DFT results

Calculations on the band of the bend of CH bonded to two C and Hf (mixed with the C-C stretch of CH bonded to two C and Hf; the 2nd highest in wavenumber of 5 such; 2 modes per cell) at the reacting site after the step O-Hf(C5H5)(NMe2)(OH)* + H2O → O-Hf(C5H5)(OH)2* + HNMe2 (earlier: HfCp(NMe2)3 binds at O-H and loses NMe2 as HNMe2, then H2O replaces the grafted group's NMe2 with OH, releasing HNMe2) on α-cristobalite SiO2(101) with 4.9 single silanols per nm² (1.6 nm² cell) with r²SCAN+rVV10 (remark: not checked against measurements; the product may have lower forms) yield an infrared intensity (per cell, field normal to the surface) of 3.4 km/mol.
Calculations on an O atom (in C3H5O2; bonded to C, and to Hf of the surface; one of 2 alike) of reacted EtCOOH (split into C3H5O2 (on Hf) and H (on O)) on clean monoclinic HfO2(-111) surface (adsorbed at an areal density of 0.76/nm²) with r²SCAN+rVV10 (remark: other products may be lower) yield a bond length O-C of 1.26 Å, a bond length O-Hf (to the surface) of 2.16 Å and a height above the adsorbate-free surface's top heavy atom of 0.9 Å.